First-principles data

Within PBE, substitutional Nb on the Hf site (site 2 of 2) in monoclinic Hf$_2$TiVO$_8$ (Pm, #6) (1 in every 4 substituted) (remark: doubtful) is found to have a total spin moment m$_s$ of the cell of 2.775 μB and a highest spin moment of any atom of 1.227 μB.

Bi substituting for Si (site 1 of 3) in TiSiC2 (P3m1) (16.7% Bi) was studied in PBEsol (remark: doubtful: the moment doesn't fit the electron count, so bands are partly filled on this k-mesh), where its total spin moment m$_s$ of the cell equals 0.755 μB and its highest spin moment of any atom equals 0.149 μB.

Within PBEsol, substitutional Sb on the Mg site in trigonal MgCdTe$_2$ (P3m1, #156) (1 in every 9 substituted) (remark: doubtful) is found to have a total spin moment m$_s$ of the cell of 0.494 μB and a highest spin moment of any atom of 0.095 μB.

Substitutional As on the Se site in rhombohedral Sn$_3$PtS$_7$Se (R3m, #160) (1 in every 4 substituted) was studied in PBEsol, where its total spin moment m$_s$ of the cell equals 0.996 μB and its highest spin moment of any atom equals 0.257 μB.

Within LDA, substitutional B on the Si site in monoclinic GeSiN$_2$O (P2$_1$, #4) (x_B = 16.7%) is found to have a total spin moment m$_s$ of the cell of 0.998 μB and a highest spin moment of any atom of 0.316 μB.

Within r2SCAN, substitutional I on the Te site in antifluorite potassium telluride (1 in every 8 substituted) (remark: doubtful: the moment doesn't fit the electron count, so bands are partly filled on this k-mesh) is found to have a total spin moment m$_s$ of the cell of 0.749 μB and a highest spin moment of any atom of 0.007 μB.

Within PBE, P substituting for S (next to 3 Cd and 1 Hg) in CdHgS2 (R3m) (1 in 14) (remark: doubtful) is found to have a total spin moment m$_s$ of the cell of 0.235 μB and a highest spin moment of any atom of 0.037 μB.

Within r2SCAN, a neutral vacant As site in orthorhombic indium arsenide (Imm2, #44) (biaxially strained by +2.25% in the (110) plane, cell of 32 atoms) (remark: doubtful: the moment doesn't fit the electron count, so bands are partly filled on this k-mesh) is found to have a total spin moment m$_s$ of the cell of 0.750 μB and a highest spin moment of any atom of 0.066 μB.

Within PBEsol, substitutional Eu on the K site in tetragonal K$_2$MgH$_4$ (I4/mmm, #139) ((001)-oriented, in-plane biaxial strain of +3.6%, 1 of 18 sites doped) (remark: doubtful) is found to have a total spin moment m$_s$ of the cell of 7.376 μB and a highest spin moment of any atom of 6.614 μB.

Within PBE, Sb substituting for Ge (site 1 of 2) in HfZrGe2O8 (I-4m2) (1 in 6) (remark: doubtful) is found to have a total spin moment m$_s$ of the cell of 0.111 μB and a highest spin moment of any atom of 0.014 μB.

Substitutional Al on the Ge site (site 2 of 2) in monoclinic SnGe$_2$N$_4$ (Cc, #9) (1 in every 8 substituted) was studied in LDA, where its total spin moment m$_s$ of the cell equals 0.999 μB and its highest spin moment of any atom equals 0.116 μB.

A neutral vacant P site in rhombohedral boron subphosphide (R$\bar{3}$m, #166) (cell size N$_{atoms}$ = 28) was studied in PBE, where its total spin moment m$_s$ of the cell equals 0.996 μB and its highest spin moment of any atom equals 0.291 μB.